1. elementary step CH₃C(C)C* + * → CH₂C(C)C* + H* on Ru(101̄5): rev-vdW-DF2 (remark: this method missed its lab check) activation energy from the adsorbed reactant 0.53 eV
2. InGaZnO₄ quenched into the amorphous state at 3 K ps⁻¹, Ga atom (bonded to 4 O; 3.58 Å from the defect) at interstitial H (charge -1; as H on metal; nearest metals In at 1.9 Å, Zn at 1.9 Å, Zn at 2.5 Å, In at 3.2 Å and In at 3.3 Å): HSE06 on r²SCAN geometries (remark: such values missed their lab check; a learned potential made the glass; usually not the lowest form at this charge; includes a lasting rearrangement of the glass) C_Q (e²qQ/h) of ⁷¹Ga -21.8 MHz
3. amorphous SiO2 with 4.1 OH per nm², reaction O-H* + ZrCp(NMe2)3 → O-Zr(C5H5)(NMe2)2* + HNMe2 (with further changes of bonds; ZrCp(NMe2)3 = (cyclopentadienyl)tris(dimethylamido)zirconium), 1.45 nm² cell, gas at 10 Pa: transition-state theory on optB88-vdW//r²SCAN+rVV10 (remark: r2SCAN+rVV10 missed its lab check on sticking probabilities; an upper limit; no saddle was found; one patch of a glass that a learned potential made; other bonds change too; the slab has a lower form) log10 of the net rate per site in s⁻¹ at 150 °C, ignoring competing reactions 4.2, log10 of the net rate per site in s⁻¹ at 250 °C, ignoring competing reactions 4.1, log10 of the net rate per site in s⁻¹ at 350 °C, ignoring competing reactions 4.1, log10 of the net rate per site in s⁻¹ at 450 °C, ignoring competing reactions 4.1
4. C2H4 adsorbed on bare C54-TiSi2(001), coverage 0.64 per nm², intact: RPBE (remark: not checked against measurements; the thin slab distorts; the surface is metastable, as it has a lower form) adsorption energy E_ads (negative = exothermic) -0.77 eV
5. gas-phase dissociation BCl3(py) → BCl3 + pyridine, py: pyridine: B2GP-PLYP-D3(BJ)//ωB97X-D3(BJ) (remark: not checked against measurements) bond dissociation energy at 0 K 1.15 eV
6. an isolated pair of neutral Tc and Os atoms, lowest electronic state found, spin-unrestricted: scalar-relativistic r²SCAN ⟨S²⟩ at 1.4 Å 3.76, ⟨S²⟩ at 1.5 Å 3.77, ⟨S²⟩ at 1.6 Å 3.77, ⟨S²⟩ at 1.8 Å 3.78, ⟨S²⟩ at 2 Å 3.80
7. wz-Al₀.₆₇Sc₀.₃₃N with a cation-site Ga concentration of 50%, σ = 0, single SQS configuration, Ga₂₄Sc₁₆Al₈N₄₈: HSE06 open-circuit LA velocity along c, vL^D 7.53 km s⁻¹
8. rocksalt-structured GaN with substitutional Sc at a cation fraction of 41.7%, σ = 0, single SQS configuration, Ga₂₈Sc₂₀N₄₈: HSE06 on r²SCAN+rVV10 geometries (remark: the same calculation in r2SCAN+rVV10 missed its lab check) energy relative to the wurtzite phase 318.8 meV per formula unit
9. W(110) surface covered by half a monolayer of oxygen on triply coordinated sites in a (2×1) pattern, butanethiol adsorbed, lateral cell area 1.13 nm², under 10 Pa of gas: transition-state theory on rev-vdW-DF2//r²SCAN+rVV10 (remark: not checked against measurements) log10 θeq of the intact molecule at 250 °C, neglecting reactions -2.5
10. La-doped layered hexagonal AlN (16.7% of cation sites, layers held flat), pinned to the wurtzite polymorph's (0001) surface mesh, biaxial in-plane strain of +1%, cation disorder from a single Al₄₀La₈N₄₈ SQS: HSE06 on r²SCAN+rVV10 geometries (remark: this method missed its lab check) calculated band gap (counting any defect levels) 3.20 eV
11. amorphous indium gallium zinc oxide with an atomic ratio of In:Ga:Zn = 3:1:1, O atom (bonded to 2 In and 1 Ga; to 2 In, 1 Ga and 1 Zn without the defect; 2.94 Å from the defect) at an O vacancy (charge 0; the missing O was bonded to 3 In; nearest metals In at 1.7 Å, In at 1.8 Å, In at 2.2 Å, In at 3.2 Å and Ga at 3.6 Å): HSE06 on r²SCAN geometries (remark: such values missed their lab check; a learned potential made the glass; the sign means little, as η is near 1) ¹⁷O C_Q 3.89 MHz
12. bare α-Al2O3(0001), ordered monolayer of the thiol C11H22S (R-SH → RS* + H*, R = undec-10-enyl, H* on a surface anion): r²SCAN+rVV10 on rev-vdW-DF2 geometries (remark: this kind of calculation missed its lab check) SAM packing density with the lowest energy per adsorbate (2.56 vs 3.41 vs 5.11) 2.56 molecules/nm²
13. 4H-carborundum, Si vacancy (V_Si), 4H polytype, charge -3, spin 1/2, on the quasi-cubic site of Si, about Cs symmetry, nucleus: C with 4 Si at 1.87 to 1.91 Å, 3.15 Å from the atom with the most spin: PBEsol on HSE06 geometries (remark: a mean over unlike nuclei or directions) N↑ − N↓ in the atom's Voronoi cell 0.023 electrons
14. gaseous InI3 in the saturated vapor over solid In2I6, molecular solid in P21/c, primitive cell of 2 formula units, assumed to pack like the corresponding gallium compound: rev-vdW-DF2 (remark: this method missed its lab check on differences between like compounds; melting and decomposition are ignored; the real compound may be bridged, and far less volatile; this functional's sublimation energies depend on the pseudopotentials) yi at T_sat(1 Torr) 0.58
15. a-SiO₂ with one OH per six Si and one extra La atom, charge state +2, ground-state site in each structural model, averaged over models: r2SCAN (remark: the glass is a bond-switching model; charge or spin leaves the guest in some cells) Bader effective charge of La, positive for electron loss 1.93 e, total magnetic moment 1 Bohr magnetons
16. amorphous indium gallium zinc oxide with an atomic ratio of In:Ga:Zn = 2:1:2, O atom (bonded to 2 In, 1 Ga and 1 Zn; 2.69 Å from the defect) at interstitial H (charge +1; as a hydroxyl; nearest metals Ga at 2.3 Å, Zn at 2.5 Å, In at 2.5 Å, Ga at 2.6 Å and Zn at 2.9 Å): LAK on r²SCAN geometries (remark: such values missed their lab check; a learned potential made the glass) ¹⁷O C_Q 2.41 MHz
17. gas-phase ligand exchange Ir(EtCp)(chd) + Al(CH3)3 → Ir(CH3)(chd) + Al(EtCp)(CH3)2, chd: 1,3-cyclohexadiene: ωB97M-V//ωB97X-D3(BJ) (remark: not checked against measurements) relative enthalpy ΔH of the singlet TS in step 2 of 2 at 298 K (separated reactants as zero) 84.0 kJ mol⁻¹
18. gas-phase dissociation SiHEt⁻ → SiEt + H⁻: ωB97M-V//ωB97X-D3(BJ) (remark: not checked against measurements) ΔE_diss(0 K) 3.17 eV
19. polar orthorhombic (Pca21) Hf0.5Zr0.5O2 with Ta on 6.25% of the cation sites and N on 3.12% of the anion sites, stress-free, one quasi-random Hf15Zr15Ta2O62N2 cell: r²SCAN+rVV10 (remark: not checked against measurements) VRH bulk modulus 222 GPa, VRH shear modulus 116 GPa
20. CH₃CH₂CH/CoSi(100) with mixed Co/Si termination: optB88-vdW//rev-vdW-DF2 (remark: the same calculation in rev-vdW-DF2 missed its lab check) ΔE_form (ref. CH₄(g) and H₂(g)) 1.83 eV
21. beta-trisilicon tetranitride, interstitial C atom (Cᵢ), charge +3, Cs symmetry, local vibrational mode: the 2nd highest of 3: r2SCAN wave number within the harmonic approximation 1218 cm-1, harmonic vibrational wavenumber after ¹²C → ¹³C isotopic substitution of the defect's C 1189 cm-1, ν̃_harm (¹⁴N → ¹⁵N at an N 1.42 Å from the defect C) 1210 cm-1
22. gaseous MnH(CO)2, name: dicarbonylhydridomanganese: r²SCAN-D4//ωB97X-D3(BJ) (remark: not checked against measurements) vertical detachment energy of the anion 2.14 eV
23. Mg in place of one Pt atom 4.0 Å below the Si-terminated PtSi(011) surface, axes b < a < c: BEEF-vdW on rescaled rev-vdW-DF2 geometries (remark: the same calculation in rev-vdW-DF2 missed its lab check on pure metals) substitutional formation energy E_form (Mg supplied by solid magnesium, Pt removed to solid platinum) 1.57 eV
24. reaction H2* + Cl* → HCl* + H* on Al-terminated θ-CuAl2(001): rev-vdW-DF2 H–H distance at the transition state (breaking bond) 1.19 Å, hydrogen-chlorine distance in the activated complex (bond being formed) 1.45 Å, modulus of the imaginary harmonic frequency of the transition structure on a rigid slab 324 cm-1, q_Bader(ads) at the TS -0.94 e, ZPE correction to the forward barrier -0.04 eV
25. CsCl-type OsAl, J ⟂ [100] within the (001) surface plane, single crystal, Fuchs-Sondheimer-type diffuse surfaces with p = 0: r²SCAN + a Boltzmann size-effect model (remark: not checked against measurements; its bulk resistivity comes from a calculation that missed its lab check) 295 K resistivity of a 5 nm-thick film 9.88 μΩ cm, 295 K resistivity of a 10 nm-thick film 8.19 μΩ cm, 295 K resistivity of a 20 nm-thick film 7.30 μΩ cm
26. the first transition state in the aqueous cleavage of the Si-O bond of Si(NH2)3-OSiH3 (a cluster model of silicon oxynitride) by water (helped by H3PO4), 3 further explicit waters, etchant at 1 mol/L, associative path; at this point: Si-O forms: B3LYP-D4/C-PCM Si(central)–O(leaving) bond length 1.657 Å, imaginary frequency (absolute value) 99 cm-1, Si-O distance (forming bond) 2.305 Å, angle between the forming bond and the leaving-group bond 175 °
27. the reaction CN* → C* + N* on Si-terminated MnP-type RhSi(011) (axes b < a < c): harmonic transition-state theory on optB88-vdW//rev-vdW-DF2 (remark: the same calculation in rev-vdW-DF2 missed its lab check on barriers; the barrier may be too low, as DFT didn't follow the whole path) log10 of the rate constant of the forward reaction in s⁻¹ at 200 °C -22.4, log10 of the rate constant of the forward reaction in s⁻¹ at 300 °C -16.5, log10 of the rate constant of the forward reaction in s⁻¹ at 400 °C -12.4, log10 of the backward rate constant in site⁻¹ s⁻¹ at 300 °C and unit coverages 2.3
28. monoclinic gallia, substitutional Fe on the Ga site (Fe_Ga), Ga site with 6 O ligands, mean bond length 2.00 Å, net spin moment 4 μB when the charge is +1 and 5 μB when it is 0: HISS (remark: the spin is unsure; such values missed their lab check) spectral width of the emission at T = 0 K (e⁻ capture, initial q = +1) 0.63 eV
29. zinc blende boron nitride, substitutional As on the B site (As_B), N_defect = 1E+20 cm-3, zero defect charge: PBEsol (partly with r²SCAN force constants) + T-matrix and Boltzmann transport (remark: the same calculation in r2SCAN missed its lab check; from a small supercell, whose images affect the defect strongly) 200 K lattice thermal conductivity 423 W/(m K), 400 K lattice thermal conductivity 238 W/(m K), 600 K lattice thermal conductivity 208 W/(m K)
30. gas-phase reaction SiMe3(NC4H8) → SiMe2(NC4H8) + Me, NC4H8: pyrrolidino: r²SCAN-D4//PBE0-D3(BJ) BDE at 298 K 347.5 kJ mol⁻¹
31. ScRu3C (space group Pm-3m): PBEsol (remark: not checked against measurements) λep 0.265, transport electron-phonon coupling constant λtr 0.262, ω_log 21.0 meV
32. CHCHCHC on the Ru/Si-terminated CsCl-type RuSi(110) surface: optB88-vdW//rev-vdW-DF2 (remark: the same calculation in rev-vdW-DF2 missed its lab check) ΔE_form (ref. CH₄(g) and H₂(g)) 5.11 eV